Calculated properties

compound & system & method & remark & quadrupole coupling C_Q of ⁶⁷Zn [MHz] \\
\hline
amorphous InGaZnO4 quenched at 3 K/ps & Zn atom (bonded to 5 O; 2.87 Å from the defect) at interstitial H (charge -1; as H on metal; nearest metals In at 1.8 Å, Ga at 2.7 Å, Zn at 2.9 Å, Ga at 2.9 Å and In at 2.9 Å) & LAK on r2SCAN geometries & such values missed their lab check; a learned potential made the glass; usually not the lowest form at this charge; includes a lasting rearrangement of the glass; the sign means little, as η is near 1 & -18.2 \\